Within rev-vdW-DF2, SiH3(NMe2) adsorbed on bare NiAl(110) (coverage 1.08 per nm², intact) (remark: the same calculation in r2SCAN+rVV10 missed its lab check) is found to have an E_slab+ads − E_slab − E_ads,free of -1.64 eV. Within r2SCAN+rVV10, a 180° ferroelectric domain wall lying in the (31-40) plane of wurtzite ZnS (kinked IDB*, kink spacing 3½ cells, migrating by kink motion) (remark: not checked against measurements; small changes of the gap are unreliable) is found to have a calculated energy gap (of a single domain, on the supercell's k-mesh) of 2.78 eV, a calculated energy gap (with the walls, on the supercell's k-mesh) of 2.81 eV, a valence band maximum referenced to the monodomain VBM of 0.00 eV and a ΔEc relative to a single domain of 0.03 eV. a free-standing (101) film of 5 cation layers cut from tetragonal (P42/nmc) Hf0.5Zr0.5O2 (indexed on a 3.6 × 3.6 × 5.2 Å cell, Hf and Zr in alternate planes, with 6 H2O taken up on each face per 45 Å² cell) was studied in one-shot HSE06 on r2SCAN+rVV10 orbitals and geometries (remark: not checked against measurements; some molecules are loosely bound and turn easily; sensitive to the arrangement of H; the k-mesh can miss a band edge), where its depth of the valence band maximum below the higher of the two surface vacuum levels equals 6.55 eV, its IE (lower-E_vac face) equals 6.48 eV, its electron affinity (E_vac − EC), higher-E_vac face equals 0.87 eV, its electron affinity of the surface with the lower vacuum level equals 0.81 eV and its calculated energy gap (counting any surface states) equals 5.67 eV. The Y_Al defect in Al3Y intermetallic (space group P63/mmc) was studied in RPBE + dilute-defect thermodynamics (remark: not checked against measurements), where its effective formation energy at 300 °C in the stoichiometric crystal equals 2.59 eV, its apparent activation energy of defect formation at 300 °C for a 0.2 at.% Al excess equals 4.03 eV and its apparent activation energy of defect formation at 300 °C for a 0.2 at.% Y excess equals 0.00 eV. Within ωB97M-V//ωB97X-D3(BJ), dissociative ionization of gaseous IrH2F2 into IrH2F + F⁺ + 2 e⁻ by electron impact (remark: not checked against measurements) is found to have a thermodynamic threshold (T = 0 K) of 21.56 eV. a neutral Ne atom interacting with a neutral Lu atom in vacuum (lowest state identified, spin-unrestricted SCF) was studied in scalar-relativistic r2SCAN, where its S² expectation value at an internuclear distance of 0.25 Å equals 0.75, its S² expectation value at an internuclear distance of 0.3 Å equals 0.75, its S² expectation value at an internuclear distance of 0.35 Å equals 0.75, its S² expectation value at an internuclear distance of 0.4 Å equals 0.75, its S² expectation value at an internuclear distance of 0.45 Å equals 0.76 and its S² expectation value at an internuclear distance of 0.5 Å equals 0.76. Within HSE06-D3//r2SCAN+rVV10, CH3I/α-cristobalite SiO2(101), single-silanol density 4.9 nm⁻² (adsorbed as the whole molecule, 0.61 per square nanometre) (remark: the same calculation in r2SCAN+rVV10 missed its lab check) is found to have an E_slab+ads − E_slab − E_ads,free of -0.52 eV. Within HSE06, vanadium replacing In in bixbyite In2O3 (In site with O coordination number 6 and average bond distance 2.19 Å, supercell moment 1 μB for charge +1, 2 μB for charge 0) (remark: such values missed their lab check) is found to have a Franck–Condon relaxation energy in charge state +1 after a vertical transition from charge state 0 of 1.05 eV, a HR factor, q = +1, starting at the q = 0 geometry of 20, an effective phonon energy at charge +1, +1/0 configuration coordinate of 50 meV and an effective phonon energy at charge 0, +1/0 configuration coordinate of 46 meV. NiAl3 intermetallic (space group Pnma) was studied in optB88-vdW//rev-vdW-DF2 (remark: not checked against measurements), where its harmonic formation free energy at 200 °C equals -0.417 eV/atom, its harmonic formation free energy at 300 °C equals -0.414 eV/atom and its harmonic formation free energy at 400 °C equals -0.411 eV/atom. Within rev-vdW-DF2//r2SCAN+rVV10, the reaction O-[C4H12NSi]* + HfCl4 → O-HfCl3* + [C4H12NSi]Cl at a full inhibitor layer of bis(dimethylamino)dimethylsilane (bound by SiMe2(NMe2)2 + H* → SiC4H12N* + C2H7N; 2.0 per nm²) on OH- and NH-terminated β-Si3N4(0001) (6.0 OH/nm², 6.0 NH/nm²) (1.50 nm² supercell) (remark: not checked against measurements; the slab has a lower form) is found to have an energy of the transition state with respect to the separated reactants of 1.72 eV, an ETS − EIS, with the adsorbed state as initial state (IS) of 2.40 eV, an energy change of reaction from isolated reactants to adsorbed products of 0.23 eV and a net reaction energy with reactants and products at infinite separation of 0.27 eV. A surface Hf atom (bonded to 6 O, and to Cl of the adsorbate; 1.8 Å below the adsorbate-free surface's top heavy atom; one of 2 alike) beside the adsorbed product of the step O-H* + ZrCl4 → O-ZrCl3* + HCl on hydroxylated monoclinic HfO2(-111), with 2.3 terminal OH and 2.3 bridging OH per nm² (coverage 0.76 per nm²) was studied in HSE06 ΔSCF on r2SCAN+rVV10 geometries (remark: its lab check passed, but had no case like this; the product may have lower forms; less sure for a transition metal in a compound), where its Hf 4f7/2 binding energy shift relative to the substrate peak equals 0.16 eV. Within HSE06, the Cu_Ti defect in rutile TiO2 (space group P42/mnm) (charge -2, spin 1/2, about C2h symmetry, nucleus: Ti with 6 O at 1.85 to 2.12 Å, 3.44 Å from the atom with the most spin, mean of 2 alike) (remark: hardly checked against measurements for such a metal) is found to have an A_iso(⁴⁷Ti) of -0.80 MHz and an anisotropic HFCC b(⁴⁷Ti) in A∥ = A_iso + 2b of -0.28 MHz. Within r2SCAN ΔSCF, the mean line of the regular Zr atoms 3 to 5.5 Å from the metal in the amorphous ZrO2 in a stack of TiN(001)/a-ZrO2/TiN(001) stack with 5.2 extra O atoms per nm² (remark: one small model of the interface; the oxide's binding energies are probably too high) is found to have a Zr 3d chemical shift with respect to ZrF4 vapour (solid's binding energy from the Fermi level, vapour's from the vacuum level) of -9.12 eV. the gas-phase reaction Nb(NEt2)5 + H2O → Nb(NEt2)4(OH) + HNEt2 was studied in r2SCAN-D4//PBE0-D3(BJ) (remark: not checked against measurements; the barrier from the reactants' complex may be much higher), where its HTS − ΣH(separated reactants) at 298 K, one step equals -3.1 kJ mol⁻¹. Within rev-vdW-DF2//r2SCAN+rVV10, the reaction Ru(EtCp)2 → C14H17Ru* + H* (by C-H scission, on the surface's metal atoms; Ru(EtCp)2 = bis(ethylcyclopentadienyl)ruthenium) on (0001)-oriented Ru with a (2×2) superstructure of hcp-bound O (one O per four surface Ru atoms) (1.01 nm² supercell) (remark: not checked against measurements) is found to have an energy of the adsorbed products relative to the separated reactants, with surface annealing of -1.12 eV. the gas-phase dissociation SnCl2(OMe2) → SnCl(OMe2) + Cl was studied in PBE0-D3(BJ)//ωB97X-D3(BJ) (remark: not checked against measurements), where its bond cleavage energy at 0 K equals 4.09 eV. Within PBEsol ΔSCF on r2SCAN+rVV10 geometries, a C atom (bonded to 3 H and C; one of 9 alike) of gaseous tris(tert-butyl)gallium (Ga(tBu)3) (one molecule in free space) (remark: its lab check passed, but lacked some of these elements) is found to have a C 1s ionization potential (IP, relative to vacuum, aligned to one experimental line) of 290.02 eV and an EB(C 1s) − EB(C 1s of C bonded to 4 H in gas-phase CH4) of -0.82 eV. Within r²SCAN, an O atom (bonded to 1 In and 3 Zn; 2.81 Å from the defect) (the lower in coupling of 2 such) at an O vacancy holding one H (charge -1; as H on metal; the missing O was bonded to 1 In and 3 Zn; nearest metals Zn at 1.8 Å, Zn at 2.2 Å, In at 2.3 Å, Zn at 2.5 Å and Zn at 3.1 Å) in a-InZnO (In:Zn = 1:5) (remark: such values missed their lab check; a learned potential made the glass; it may ionize in a larger cell; metals trap two of the electrons, and in HSE06 such forms are almost never as stable as charge +1; the sign means little, as η is near 1) is found to have a C_Q(¹⁷O) of -3.26 MHz and a η (EFG) of 0.94. Within ωB97M-V//ωB97X-D3(BJ), the gas-phase reaction HfCl4 + SiH(OSiH3)3 → HfHCl3 + SiCl(OSiH3)3 (second reactant: a molecular model of a hydride; surface modeled: silica) (remark: not checked against measurements) is found to have a ΔrH(298 K) of 89.6 kJ mol⁻¹, a Gibbs free energy change for the reaction at 100 °C and 1 bar of 77.7 kJ mol⁻¹, a Gibbs free energy change for the reaction at 200 °C and 1 bar of 74.9 kJ mol⁻¹, a Gibbs free energy change for the reaction at 300 °C and 1 bar of 72.2 kJ mol⁻¹ and a Gibbs free energy change for the reaction at 400 °C and 1 bar of 69.4 kJ mol⁻¹. Within r²SCAN, the MnP-type NiSi(010) / about 5 Å of melt-quenched TaN / MnP-type NiSi(010) junction (the lowest in energy of 3 small samples, listed from the bottom up, close-packed rows parallel) (remark: this method missed its lab check; a learned potential made the glass; the film has reacted with the leads) is found to have an unrelaxed work of separation at the weakest rigid cut of 3.49 J/m², a relaxed work of separation at the weakest rigid cut of 2.52 J/m², a rigid work of separation (between the lower NiSi and the TaN) of 3.64 J/m² and a rigid work of separation (between the TaN and the upper NiSi) of 3.49 J/m². Within scalar-relativistic MP2, a neutral N atom interacting with a neutral Co atom in vacuum (pair energy minus the sum of the isolated-atom energies, lowest state found) (remark: not checked against measurements; less sure, as one determinant describes the pair poorly) is found to have an interaction energy at a separation of 0.45 Å of 547.8 eV. Within r2SCAN+rVV10, TiN(111) with 1 ML NH on the next N sites and adsorbed TiF4 (adsorbed as the whole molecule, 1.08 per square nanometre) (remark: not checked against measurements; an idealized termination) is found to have an E_slab+ads − E_slab − E_ads,free of -0.77 eV. Zr at the Cu Σ11 (113) symmetric tilt GB with [1-10] tilt axis (fcc) (0.85 nm² per solute atom) was studied in r²SCAN (remark: only its sign was checked against measurements), where its change in ideal work of separation per segregant atom, Rice-Wang thermodynamic model, segregant remaining at its as-fractured site (negative if embrittling) equals 0.25 eV and its segregation-induced change in ideal work of fracture per unit area, solute staying at its as-cleaved site equals 0.05 J/m². Within r2SCAN on HSE06 geometries, Fe on Zr's site in monoclinic ZrO2 (space group P21/c) (charge -1, spin 5/2, about C1 symmetry, nucleus: Fe with 6 O at 1.96 to 2.34 Å, part of the defect and with the most spin) (remark: transition-metal guests' couplings missed their lab check; the orbital term is left out, and may be large) is found to have an isotropic ⁵⁷Fe hyperfine coupling constant A_iso of -16.8 MHz and an iron-57 axial hyperfine constant (A∥ − A_iso)/2 of 0.08 MHz. Within rev-vdW-DF2, the AlCl adlayer on the Al-terminated Al3Ta(110) surface (surface cell area 1.4 nm²) (remark: not checked against measurements; at best metastable in rev-vdW-DF2) is found to have a mean energy of adsorption per adsorbed species at 0.7 nm⁻² (more negative = stronger binding, zero = unbound) of -1.48 eV, a mean energy of adsorption per adsorbed species at 7.2 nm⁻² (more negative = stronger binding, zero = unbound) of -1.91 eV, a mean energy of adsorption per adsorbed species at 10.8 nm⁻² (more negative = stronger binding, zero = unbound) of -1.70 eV and a mean energy of adsorption per adsorbed species at 11.5 nm⁻² (more negative = stronger binding, zero = unbound) of -1.58 eV. a neutral Ga atom interacting with a neutral Sr atom in vacuum (energy: CM frame, scattering: classical, potential: repulsive part, state: lowest found) was studied in scalar-relativistic LDA (remark: not checked against measurements), where its diffusion cross section at 100 eV equals 4.26 Å², its diffusion cross section at 300 eV equals 2.56 Å², its diffusion cross section at 1000 eV equals 1.41 Å² and its diffusion cross section at 3000 eV equals 0.741 Å². Within harmonic transition-state theory on r2SCAN+rVV10//rev-vdW-DF2, the reaction Al(acac)* → Al* + acac* on Al/Sc-terminated Al3Sc(111) (acac: acetylacetonate) (remark: the same calculation in rev-vdW-DF2 missed its lab check on barriers; DFT didn't follow the whole path) is found to have a log₁₀ of the forward rate constant kf (s⁻¹) at 200 °C of 0.9, a log₁₀ of the forward rate constant kf (s⁻¹) at 300 °C of 2.7, a log₁₀ of the forward rate constant kf (s⁻¹) at 400 °C of 4.1 and a lg(k_rev/s⁻¹) at 300 °C, site-normalised, unit coverages of 2.1. Within CCSD(T)//ωB97X-D3(BJ), the reaction MoBr4(g) + SiH4(g) → Mo(SiH3)Br3(g) + HBr(g) (remark: not checked against measurements) is found to have a ΔrH(298 K) of 86.0 kJ mol⁻¹. the elementary step *HCl → *Cl + *H on the Si-terminated tetragonal MoSi2(112) surface was studied in r2SCAN+rVV10//rev-vdW-DF2 (remark: not checked against measurements), where its reaction energy with each species adsorbed separately equals -1.94 eV. The Zr_Si defect in Si (uncharged defect, zirconium relaxed away from the ideal site) was studied in HSE06 (remark: from a small supercell, whose images affect the defect strongly), where its on-site IFC of Zr (softest axis) equals 5.7 eV/Å², its on-site IFC of Zr (intermediate axis) equals 16.2 eV/Å² and its largest eigenvalue of the on-site force-constant matrix of Zr equals 16.2 eV/Å². a single calcium atom adsorbed on the Ca/Si-terminated (11-20) facet of R-3m-structured CaSi2 (surface reconstructed within the as-cleaved cell, lowest-energy structure found) was studied in GGA-PBEsol (remark: the same calculation in r2SCAN missed its lab check on pure metals' adatoms; its lowest form is Si vacancy plus Si adatom plus Ca adatom; a lower path may exist; may include the magnetism of the slab's underside; uses lower magnetic states in which it wasn't relaxed; this form of the face wouldn't be stable in equilibrium), where its migration energy Em for motion along [1-10] equals 1.11 eV, its activation energy for diffusion along [1-10] (formation + migration), stoichiometric crystal at 300 °C equals 1.67 eV, its migration barrier along [1-10] relative to the lowest metastable state on the path equals 0.93 eV, its ETS − E(unreconstructed defect) for migration along [1-10] equals 0.86 eV, its migration barrier across [1-10] equals 1.37 eV and its Arrhenius activation energy for diffusion (formation + migration) at right angles to [1-10], stoichiometric material at 300 °C equals 1.93 eV. Within r2SCAN ΔSCF, an In atom (with a share of the trapped electrons; neighbours O at 2.10, 2.14 and 2.15 Å; nearest metal In at 2.87 Å; 3.4 Å from the defect) at interstitial H (charge -1; as a hydroxyl; nearest metals Ga at 2.4 Å, Ga at 2.4 Å, Zn at 2.6 Å, Zn at 3.1 Å and Zn at 3.1 Å) in amorphous InGaZnO4 (remark: not checked against measurements; a learned potential made the glass; metals trap two of the electrons, and in HSE06 such forms are almost never as stable as charge +1; includes a lasting rearrangement of the glass; without the cell's charged background, about 0.2 eV higher per unit of positive charge) is found to have a XPS chemical shift ΔEb of the In 3d level relative to its mean in the defect-free film of -0.42 eV.